| compound | symmetry | system | theory | remark | result |
|---|---|---|---|---|---|
| BaMgRu2O8 | No. 82 | - | r2SCAN meta-GGA | doubtful: the cell and its end members may not have kept one structure | ΔE_mix vs. I41/a BaRuO4 and I41/a MgRuO4 115.4 meV per atom |
| PtAu5Zn2 | R-3m | far pair | DFT (PBEsol) | doubtful | pair binding energy (negative = bound) -0.179 eV |
| Sc4RuCu2Ga | No. 166 | Sn-on-Ga substitution (Sn_Ga), substituted fraction x = 1/4 | optB86b-vdW | doubtful: it includes the strain energy of another functional's geometry | energy of substitution 0.02 eV |
| AuRhO2 | No. 194 | neutral antisite Au on the Rh sublattice (Au_Rh), 32 atoms per supercell, pure elements as reference | r²SCAN+D3(BJ) | - | formation energy E_f 3.62 eV |
| Ruddlesden-Popper Ba2SnO4 | I4/mmm | - | HSE06 hybrid DFT | - | calculated bandgap 4.40 eV |
| HfPt2S2Se4 | No. 12 | sheet, N = 2 layers | r²SCAN+D3(BJ) | - | hole eff. mass (directional harmonic avg.) 2.256 m_0 |
| Ga6Al2NP7 | No. 6 | neutral H interstitial (H_i), 32-atom host supercell | r2SCAN meta-GGA | - | net μ_spin per cell 1 Bohr magnetons; maximum atom-resolved spin moment 0.117 Bohr magnetons |
| B4N3P | No. 38 | neutral vacant B site (Va_B) (next to 2 N), 64-atom host supercell | HSE06 hybrid DFT | doubtful | net μ_spin per cell 0.000 Bohr magnetons; maximum atom-resolved spin moment 0.000 Bohr magnetons |
| Rb3IrO4 | I4/mmm | - | DFT (PBEsol) | - | elastic stiffness constant C13 16.01 GPa; elastic stiffness constant C33 39.91 GPa; elastic stiffness constant C44 10.93 GPa; maximum atom-resolved spin moment 0.747 Bohr magnetons; Voigt-Reuss-Hill Poisson ratio ν_VRH 0.282 |
| Y4AgZn | P4/mmm | (110) surface, 12.5 Å film | vdW-DF3-opt2 | - | density of states N(E) averaged over approximately E_F ± 0.2 eV 1.432 states/eV per atom |
| CaRh2GeP | No. 107 | - | SevenNet-0 (machine-learned potential) | - | cell volume per atom 17.3 Å3/atom |
| TaWSe2Te2 | No. 156 | As-on-Se substitution (As_Se) (site 2 of 4), substituted fraction x = 1/12 | HSE06 hybrid DFT | doubtful: it includes the strain energy of another functional's geometry | energy of substitution 1.71 eV |